B3LYP gives orthorhombic PNbO4 (Cmcm) a calculated electronic band gap of 3.62 eV.

LAK predicts that rhombohedral MgY2SiO6 (R-3) has a calculated electronic band gap of 5.95 eV.

DFT-HSE06 gives WRu3 (P4/mmm) a calculated electronic band gap of 0.00 eV.

PBEsol+DMFT predicts that tetragonal MnCu8 (I4/mmm) (same cell size and shape as MnPt8) has a calculated electronic band gap of 0.00 eV.

HISS predicts that hexagonal HfNbCGa (P63mc) (same cell size and shape as HfNbCSn) has a calculated electronic band gap of 0.00 eV.

DFT-PBEsol gives trigonal Sn4Ge7Pb (P3m1) a calculated electronic band gap of 0.00 eV.

DFT-r2SCAN predicts that orthorhombic Zr2AuAg (Cmmm) has a calculated electronic band gap of 0.00 eV.

DFT (LDA) predicts that SnSi4C5 (I-4) has a calculated electronic band gap of 1.62 eV.